First-principles data

When Pt_Pd in a-Pd₇₈Cu₆Si₁₆ (arithmetic mean over sites) is calculated with r2SCAN meta-GGA (remark: not checked against measurements; a learned potential made the glass; sites were chosen for an easy hop of the host's atom), the binding energy to a neighbouring Pd vacancy (positive if they attract) is 0.02 eV.